First-principles data

r2SCAN run on ScZr2Al2 (space group No. 127) finished: interband ε2 (0.5 eV) = 44, interband ε2 (0.75 eV) = 32, interband ε2 (1 eV) = 27, interband ε2 (1.25 eV) = 25, interband ε2 (1.5 eV) = 16, interband ε2 (2 eV) = 12
r²SCAN+rVV10 run on FrGdZnPo3 (space group Cmcm) finished: nearest neighbours (Zn–Po) = 2.73 Å, nearest neighbours (Gd–Po) = 3.16 Å, nearest neighbours (Fr–Po) = 3.94 Å